PBEsol gives ZnHg<sub>3</sub>S<sub>3</sub>Te in Pmm2, No. 25 an E<sub>f</sub> of -0.11 eV per atom.

r2SCAN predicts that ZrNi<sub>4</sub>Pd in F-43m, No. 216 (remark: doubtful: it includes the strain energy of another functional's geometry) has an E<sub>f</sub> of -0.43 eV per atom.

PBE predicts that MgCd2GeO4 in P3m1 has an E<sub>f</sub> of -1.32 eV per atom.

PBEsol predicts that KBiO<sub>2</sub> in R-3m, No. 166 (remark: doubtful: it includes the strain energy of another functional's geometry) has an E<sub>f</sub> of -1.32 eV per atom.

PET-MAD-S 1.6 (machine-learned potential) gives Ge₃SSeTe in Cm an E<sub>f</sub> of -0.12 eV per atom.

PBE+D3(BJ) predicts that In<sub>3</sub>GaSe<sub>2</sub>S<sub>2</sub> in P3m1, No. 156 has an E<sub>f</sub> of -0.54 eV per atom.

LDA gives ScB<sub>2</sub>N<sub>3</sub> in Amm2, No. 38 (remark: doubtful: it includes the strain energy of another functional's geometry) an E<sub>f</sub> of -1.20 eV per atom.

Experiment gives MoN (phase not stated) a formation enthalpy of -17 kcal/mol. SevenNet-0 (machine-learned potential) predicts that WC-type MoN in P-6m2 has an E<sub>f</sub> of -0.42 eV per atom.

PBEsol gives TiWC in P3m1 an E<sub>f</sub> of -0.52 eV per atom.

PET-OMat-S (machine-learned potential) predicts that Co3InN in Pm-3m has an E<sub>f</sub> of -0.07 eV per atom.

PBE+D3(BJ) predicts that BiSe<sub>3</sub> in P4/mmm, No. 123 has an E<sub>f</sub> of 0.17 eV per atom.

SevenNet-0 (machine-learned potential) gives LaMnFeIr<sub>2</sub>As<sub>12</sub> in P-1, No. 2 an E<sub>f</sub> of -0.50 eV per atom.

PET-OMat-S (machine-learned potential) predicts that Fe<sub>3</sub>CoNi<sub>8</sub> in Pmmm, No. 47 has an E<sub>f</sub> of -0.08 eV per atom.

WC gives PdPt<sub>5</sub>GeSi<sub>5</sub> in Pmm2, No. 25 (remark: doubtful: it includes the strain energy of another functional's geometry) an E<sub>f</sub> of -0.58 eV per atom.

optB88-vdW predicts that SrVP2 in I4/mmm (remark: doubtful: it includes the strain energy of another functional's geometry) has an E<sub>f</sub> of -0.81 eV per atom.

LDA predicts that Al<sub>3</sub>B<sub>5</sub>N<sub>8</sub> in Pm, No. 6 has an E<sub>f</sub> of -1.15 eV per atom.